| Formula | Case | Theory | Remark | Result |
|---|---|---|---|---|
| amorphous InGaZnO4 | Ga atom (bonded to 4 O; 3.68 Å from the defect) at an O vacancy holding two H (charge 0; as two H on metals; the missing O was bonded to 3 In and 1 Ga; nearest metals Ga at 1.7 Å, In at 2.1 Å, In at 2.3 Å, In at 2.6 Å and Zn at 3.4 Å) | LAK on r²SCAN geometries | such values missed their lab check; a learned potential made the glass | ⁷¹Ga QCC (C_Q) 23.3 MHz |
| amorphous Ga2O3 | Ga atom (bonded to 5 O; to 4 O without the defect; 3.35 Å from the defect) at an O vacancy (charge 0; the missing O was bonded to 3 Ga; nearest metals Ga at 1.2 Å, Ga at 1.9 Å, Ga at 2.5 Å, Ga at 3.3 Å and Ga at 3.4 Å) | r²SCAN | such values missed their lab check; a learned potential made the glass; includes a lasting rearrangement of the glass | ⁷¹Ga QCC (C_Q) 8.4 MHz; quadrupolar asymmetry 0.39 |
| indium gallium oxide (amorphous, 1 In per 2 Ga) | Ga atom (bonded to 4 O; 3.70 Å from the defect) at an O vacancy holding one H (charge +1; as H on metal; the missing O was bonded to 1 In and 2 Ga; nearest metals Ga at 1.9 Å, Ga at 2.0 Å, In at 2.3 Å, In at 3.3 Å and Ga at 3.5 Å) | r²SCAN | such values missed their lab check; a learned potential made the glass | ⁷¹Ga QCC (C_Q) -13.9 MHz; quadrupolar asymmetry 0.56 |
| amorphous multicomponent oxide with In, Ga and Zn cations in a mole ratio of 2:3:1 | Ga atom (bonded to 4 O; 3.55 Å from the defect) at an O vacancy (charge 0; the missing O was bonded to 1 In and 2 Ga; nearest metals Ga at 1.5 Å, Ga at 1.5 Å, In at 2.3 Å, Ga at 2.7 Å and Ga at 3.5 Å) | HSE06 on r²SCAN geometries | such values missed their lab check; a learned potential made the glass | ⁷¹Ga QCC (C_Q) -23.9 MHz |
| indium gallium oxide (amorphous, 1 In per 5 Ga) | Ga atom (with a share of the trapped electrons; neighbours O at 1.85, 1.86 and 1.87 Å; nearest metal In at 2.48 Å; 4.38 Å from the defect) at interstitial H (charge -1; as a hydroxyl; nearest metals Ga at 2.3 Å, Ga at 2.4 Å, In at 2.6 Å, Ga at 2.8 Å and Ga at 3.0 Å) | r²SCAN | such values missed their lab check; a learned potential made the glass; metals trap two of the electrons, and in HSE06 such forms are almost never as stable as charge +1; the sign means little, as η is near 1 | ⁷¹Ga QCC (C_Q) 18.7 MHz; quadrupolar asymmetry 0.97 |
| amorphous multicomponent oxide with In, Ga and Zn cations in a mole ratio of 1:3:2 | Ga atom (bonded to 4 O; 3.02 Å from the defect) at an O vacancy (charge +2; the missing O was bonded to 1 In, 1 Ga and 2 Zn; nearest metals In at 2.4 Å, Zn at 2.5 Å, Zn at 2.8 Å, Ga at 3.0 Å and Ga at 3.3 Å) | LAK on r²SCAN geometries | such values missed their lab check; a learned potential made the glass | ⁷¹Ga QCC (C_Q) 22.3 MHz |
| gallium zinc oxide (amorphous, 5 Ga per 1 Zn) | Ga atom (bonded to 5 O at 1.90 to 1.99 Å) (the higher in coupling of 2 such), sample 2, generated by quenching, no defect introduced | r²SCAN with semicore states | such values missed their lab check; a learned potential made the glass | ⁷¹Ga QCC (C_Q) 14.3 MHz |